Computed values

| crystal | case | theory | remark | result |
|---|---|---|---|---|
| SiO2/Si0.75Ge0.25(001) strained to Si | Si dangling bond (backed by two Si and one Ge, a centre of the Pb family) with added S near the interface, 0.9 Å deep in Si0.75Ge0.25, measured from interface 1 | HISS | one site in one model; the site was built around H, so may be tight; a lower structure may be missing; not checked against measurements | passivation reaction energy (negative if exothermic) exchanging atoms with orthorhombic S8 (Fermi level at mid-gap of Si0.75Ge0.25) -0.74 eV; passivation reaction energy (negative if exothermic) from H2S, releasing H2 (Fermi level at mid-gap of Si0.75Ge0.25) -0.25 eV |
| missing O atom with S added, near the boundary of amorphous Al2O3 on amorphous InGa3Zn2O8 | a-Al2O3 side of interface 1, d = 0.7 Å | HSE06 | one site in one model; a lower state of another sort isn't counted; a lower structure may be missing; the passivant doesn't stay bonded at the defect; includes a wider rearrangement of the stack; an unsure charge correction; not checked against measurements | passivation reaction energy (negative if exothermic) exchanging atoms with orthorhombic S8 (Fermi level at mid-gap of amorphous InGa3Zn2O8) -1.18 eV; passivation reaction energy (negative if exothermic) from H2S, releasing H2 (Fermi level at mid-gap of amorphous InGa3Zn2O8) -0.76 eV |
| missing O atom with S added, near the boundary of amorphous SiO2 on amorphous InGaZnO4 | a-SiO2 side of interface 1, d = 5.6 Å | HSE06 | one site in one model; a lower state of another sort isn't counted; not checked against measurements | passivation reaction energy (negative if exothermic) exchanging atoms with orthorhombic S8 (Fermi level at mid-gap of amorphous InGaZnO4) 1.47 eV; passivation reaction energy (negative if exothermic) from H2S, releasing H2 (Fermi level at mid-gap of amorphous InGaZnO4) 1.90 eV |